Computed values

DFT (PBE) predicts that monoclinic cobalt platinum silicide (CoPtSi2) in P2_1 has a Pt-site bond length averaged over the 13 nearest neighbours of 2.717 angstrom.
DFT (PBEsol) gives monoclinic Pt-Cu-Al compound Pt2CuAl5 in Pm a Pt-site bond length averaged over the 13 nearest neighbours of 2.800 angstrom.
DFT (PBE) gives Ru6PtNiSi4 in Pm a Pt-site bond length averaged over the 13 nearest neighbours of 2.726 angstrom.
DFT (PBE) predicts that monoclinic ordered CoPtSi0.5Ge0.5 in Pm has a Pt-site bond length averaged over the 13 nearest neighbours of 2.774 angstrom.